DFT results

When ScInGa$_2$O$_6$ (P3m1) (+1% biaxial strain in the (0001) plane, other dimensions held) is calculated with PBEsol (remark: doubtful), the harmonic mean of the directional hole effective masses is 0.653 m_0.
When BaPbZr$_2$O$_6$ (Pmm2) (+1.6% uniaxial strain along [001], other dimensions held) is calculated with LAK (remark: doubtful), the harmonic mean of the directional hole effective masses is 1.820 m_0.